Computed values

Hf-Cu-Zn compound Hf$_2$CuZn$_6$ [P$\bar{3}$m1, trigonal] by r²SCAN => elastic tensor component C$_{11}$ 178 GPa, elastic tensor component C$_{12}$ 83.9 GPa, elastic tensor component C$_{13}$ 99.0 GPa, elastic tensor component C$_{33}$ 135 GPa, elastic tensor component C$_{44}$ 38.0 GPa, elastic tensor component C$_{14}$ 28.5 GPa
CoCrF6 [P-1] by r²SCAN+U => elastic tensor component C$_{45}$ -3.6 GPa, elastic tensor component C$_{46}$ -1.0 GPa, elastic tensor component C$_{56}$ -31.5 GPa
Ti-In compound Ti$_5$In [Cmmm, orthorhombic] by r²SCAN => elastic tensor component C$_{44}$ 78.5 GPa, elastic tensor component C$_{55}$ 106 GPa, elastic tensor component C$_{66}$ 84.2 GPa
C$_4$H$_{14}$N$_2$O$_7$S$_2$Zn [P$\bar{1}$, triclinic] by r²SCAN+rVV10 => elastic tensor component C$_{11}$ 33.9 GPa, elastic tensor component C$_{12}$ 17.8 GPa, elastic tensor component C$_{13}$ 16.1 GPa, elastic tensor component C$_{22}$ 43.0 GPa, elastic tensor component C$_{23}$ 15.5 GPa, elastic tensor component C$_{33}$ 43.3 GPa
Cu$_3$GeS$_2$Se$_2$ [C2, monoclinic] by r²SCAN => elastic tensor component C$_{44}$ 41.0 GPa, elastic tensor component C$_{55}$ 26.9 GPa, elastic tensor component C$_{66}$ 42.6 GPa, elastic tensor component C$_{15}$ -11.5 GPa, elastic tensor component C$_{25}$ 0.5 GPa, elastic tensor component C$_{35}$ 11.7 GPa
RhP3 [Im-3] by r²SCAN => elastic tensor component C$_{11}$ 308 GPa, elastic tensor component C$_{12}$ 88.8 GPa, elastic tensor component C$_{44}$ 108 GPa
La-Fe-Sn compound La$_3$FeSn$_3$ [C2/m, monoclinic] by r²SCAN => elastic tensor component C$_{46}$ -0.1 GPa
Y-Cu-Sn compound Y$_2$CuSn$_6$ [Cmmm, orthorhombic] by r²SCAN => elastic tensor component C$_{44}$ 40.5 GPa, elastic tensor component C$_{55}$ 49.2 GPa, elastic tensor component C$_{66}$ 44.4 GPa